First-principles data

Task: estimate the r2SCAN+rVV10 result for amorphous SiO2-B2O3 (molar ratio 70.1:29.9) (remark: a learned potential made the glass).
Answer: harmonic c_V at 500 K 1.06 kJ/(kg K) and harmonic c_V at 600 K 1.14 kJ/(kg K)